Simulation summary

orthorhombic Ta5NbN6 (Pmm2, no. 25) was studied in r²SCAN, where its near-Fermi-level density of states (DOS, window half-width ≈ 0.4 eV) equals 0.050 states/eV per atom.
Within GGA-PBEsol, the (010) facet of orthorhombic Ta2WMo2 (Fmmm, no. 69) (4.6 Å film) is found to have an electron work function of 4.67 eV.
Within r²SCAN, the point defect Va_{Al} (q = 0) in tetragonal ScAlN2 (P4/mmm, no. 123) (32-atom cell) is found to have a computed largest E_g near the Fermi energy of 1.050 eV and a computed energy gap between occupied and unoccupied states of 0.000 eV.
rock salt silver chloride (Fm-3m, no. 225) was studied in GGA-PBEsol, where its ε_∞ (isotropic average) equals 5.470, its polarization-averaged long-wavelength refractive index equals 2.339 and its signed birefringence (n_ε − n_ω) equals 0.000. As measured, AgCl (Fm-3m) has an electronic permittivity of 3.97 and a refractive index of 2.0105 (at 1500 nm, 297.05 K).